amorphous In-Ga-Zn oxide (In:Ga:Zn = 1:4:1), O atom (bonded to 2 Ga and 1 Zn; 3.00 Å from the defect) (the higher in coupling of 2 such) at an O vacancy holding one H (charge +1; as H on metal; the missing O was bonded to 1 In, 2 Ga and 1 Zn; nearest metals Ga at 1.8 Å, In at 2.3 Å, Ga at 2.8 Å, Zn at 2.9 Å and Zn at 3.2 Å)
functional: LAK on r2SCAN geometries
remark: such values missed their lab check; a learned potential made the glass
quadrupole coupling C_Q of ¹⁷O: 5.51 MHz

bare Cu(110) surface, surface Cu atom (bonded to 11 Cu, and to Zn of the adsorbate; 1.1 Å below the adsorbate-free surface's top heavy atom) beside the adsorbed product of the step ZnEt2 → ZnEt* + Et*, surface coverage 0.93 nm⁻²
functional: r2SCAN ΔSCF on r2SCAN+rVV10 geometries
remark: its lab check passed, but had no case like this; the product may have lower forms
core-level Cu 2p3/2 binding energy (from the Fermi level, calibrated to one measured line): 932.86 eV
core-level Cu 2p3/2 binding-energy shift (relative to the substrate's own line): 0.06 eV
initial-state part of the Cu 2p3/2 shift (relative to the substrate's own line): 0.16 eV
final-state (screening) part of the Cu 2p3/2 shift (relative to the substrate's own line): -0.10 eV

amorphous Ga2O3, Ga atom (neighbours O at 1.85, 1.86, 1.89 and 1.92 Å; nearest metal Ga at 2.80 Å; 3.62 Å from the defect) at interstitial H (charge +1; as a hydroxyl; nearest metals Ga at 2.3 Å, Ga at 2.3 Å, Ga at 2.5 Å, Ga at 2.5 Å and Ga at 3.1 Å)
functional: r2SCAN ΔSCF
remark: not checked against measurements; a learned potential made the glass; without the cell's charged background, about 0.2 eV higher per unit of positive charge
core-level Ga 2p binding-energy shift (relative to its element's mean in the defect-free film): 0.15 eV

MgZnSe2 in P-4m2, Mn on Mg's site, an ordered alloy
functional: HSE06
remark: less sure for a partly filled d or f shell; a charge may not be stable; the host's gap may be too narrow; this method missed its lab check
transition level above valence band (+1/0): 0.01 eV
transition level below conduction band (+1/0): 2.94 eV

cyclo[C(O)CCH2CHCHCHCHCH] adsorbed on Rh(100)
functional: rev-vdW-DF2
net Bader charge on the adsorbate: -0.72 e
work function change on adsorption (one adsorbate per 1.16 nm²): -0.73 eV
highest harmonic wavenumber of the adsorbate: 3045 cm-1

reaction of the F⁻ anion with Y(OH)₂(H₂O)–OY(OH)₂(H₂O) (model compound for Y₂O₃) that cleaves the Y–O linkage in water, 3 additional explicit waters, etchant concentration 1 mol/L, via initial coordination of the entering group to the metal
functional: ωB97M-V/SMD//B3LYP-D4
remark: this method missed its lab check; includes the metal's uptake of water; the metal may hold too few waters; forms with a further bridge, which can be much lower, were left out
Gibbs energy of the first transition state relative to the separated reactants (Y-F forms, 25 °C): -31.0 kJ/mol
Gibbs energy of the product complex relative to the separated reactants (25 °C): -48.4 kJ/mol

α-cristobalite SiO₂(101) surface with 4.9 single silanol groups per nm², band of the antisymmetric C-H stretch of CH3 bonded to Si (6 modes per cell) at the reacting site before the step O-SiMe3* + InMe3 → O-InMe2* + SiMe4 (earlier: SiMe3(NMe2) binds at O-H and loses NMe2 as HNMe2), supercell cross-section 1.6 nm²
functional: PBEsol
remark: not checked against measurements
infrared intensity (per cell, field normal to the surface): 7.7 km/mol

the reaction Ta(CH3OH)N* → TaN* + CH3OH* on N-terminated ε-TaN(10-11)
functional: RPBE//rev-vdW-DF2
activation barrier from the adsorbed reactant: 0.88 eV

film of SiO₂ on (110) Si₀.₇₅Ge₀.₂₅ fully strained to Si, Si dangling bond (backed by three O) with added OH (charge 0; 4.5 Å into the amorphous SiO2 from the interface; nearest its centre are O at 0.5 Å, H at 1.0 Å and Si at 1.3 Å) in a stack
functional: PBEsol on HSE06 geometries
remark: atoms' shifts narrowly missed their lab check; one small model of the interface
initial-state O 1s binding-energy shift caused by the defect (one atom 4.2 Å from the defect's centre): -0.06 eV

Rh grain-boundary diffusion in the (101̄1)[12̄10] symmetric tilt GB of HCP Ru
functional: RPBE
remark: the same calculation in r2SCAN missed its lab check
segregation energy from its most stable site in bulk Ru (negative if bound): -0.03 eV

bixbyite indium oxide, osmium-on-indium substitution (Os_In), charge +1, spin 1, on the In site with 6 O at a mean 2.18 Å, about Ci symmetry, nucleus: In with 6 O at 2.13 to 2.24 Å, 3.36 Å from the atom with the most spin, mean of 2 alike
functional: PBEsol on HSE06 geometries
quadrupole coupling eQVzz/h of ¹¹⁵In: 136 MHz
net spin on the atom (in its Voronoi cell): -0.003 electrons

corundum (alumina), defect pair of the oxygen self-interstitial and a chlorine-on-oxygen substitution (Oᵢ–Cl_O), charge 0, spin 1/2, about C1 symmetry, nucleus: O with 3 Al at 1.81 to 1.98 Å and 1 O at 1.86 Å, part of the defect, 1.86 Å from the atom with the most spin
functional: DD-PBE0 on HSE06 geometries
remark: this charge is never the stable one
isotropic ¹⁷O hyperfine coupling a: -74.9 MHz
axial ¹⁷O hyperfine coupling b (A∥ = a + 2b): -82.7 MHz
quadrupole coupling eQVzz/h of ¹⁷O: -5.60 MHz
net spin on the atom (in its Voronoi cell): 0.462 electrons